compound, symmetry, case, measured, method, theoretical energy gap [eV]
Rb2CuAgZn2Se4, C2/m, -, -, HSE06, 2.7
tetragonal intermetallic Cd2La3In, P4/mmm, -, -, r²SCAN+rVV10, 0.0
rock-salt ZrN, Fm-3m, -1.6% biaxial strain in the (111) plane, "unstrained ZrN (NaCl type, Fm-3m): band gap 0 eV (a metal, no gap)", LAK, 0.0
cubic intermetallic TaMo2, Fd-3m, -, -, r2SCAN, 0.0
rhombohedral Cd2YSbO6, R3, -, -, QSGW, 4.6
phase III potassium nitrate, -, -, -, LC-ωPBE, 10.8
tetragonal silver cadmium aluminum sulfide AgCd2AlS4, I-42m, -, -, PBEsol, 1.3
tetragonal MgAg2GeS4, I-4, -, -, LDA, 1.1
tetragonal lanthanum cobalt nickel boride LaCoNiB2, I-4m2, -, -, HSE06, 0.0
rhombohedral In5Ga2P5As2, R3m, at 3 GPa, -, HISS+SOC, 1.3
LiCa4B3N6, Im-3m, -, -, SOGGA11-X, 5.2
triclinic C2INO, P-1, -, -, HSE06+D3, 3.6
tetragonal Sr2GaPO6, I4/m, on the lattice of Sr2GaSbO6, -, AM05, 0.3
Zr4Nb4Al3Ga, Amm2, -, -, HSE12s, 0.0
monoclinic barium copper silver oxide Ba2Cu3AgO4, C2/m, -2% uniaxial strain along [010], -, HSE06, 2.9
CsLiI2, P4/nmm, -, -, HSE06, 4.4
triclinic ordered SnS1.5Se0.5, P-1, -0.8% biaxial strain in the (100) plane, -, HSE06+D3(BJ), 1.5
monoclinic Ca6S5Se, C2/m, -, -, PBEsol, 2.1
spinel silicon nitride, -, -, band gap 4.8 eV (c (cubic)), LAK, 4.4
rhombohedral barium gold nitride Ba2AuN, R-3m, -, -, PBEsol, 0.5
rhombohedral Ag5H4F, R-3m, -, -, PBEsol, 0.0
rhombohedral ordered In0.8Ga0.2P0.4Sb0.6, R3m, +1.6% biaxial strain in the (0001) plane, -, HSE06, 0.0
Y2In2AlN5, R-3m, +4.5% shear strain between [0001] and [11-20], -, HSE06, 2.4
rhombohedral ordered In0.25Ga0.25Al0.5N, R3m, -, -, optB88-vdW, 1.2
Au10ZnAg, C2/m, -, -, PBEsol+D3(BJ), 0.0
monoclinic ordered Pb2SnS1.5Se1.5, C2/m, -, -, r2SCAN, 0.2
In2Ga4Te3SSe2, Cm, -, -, HSE06+D3(BJ), 1.8
trigonal intermetallic CoIn2SnBi, P3m1, -, -, PBEsol+DMFT, 0.0
tetragonal intermetallic Au2PdZn, P4/mmm, -, -, LDA, 0.0
rhombohedral ordered ZnS0.4Se0.4Te0.2, R3m, +1.5% biaxial strain in the (10-10) plane, -, HSE12+SOC, 1.1
monoclinic intermetallic PtPd2Tl, C2/m, -, -, WC, 0.0
tetragonal titanium gallium carbide Ti6Ga2C, P4/mmm, -, -, LDA, 0.0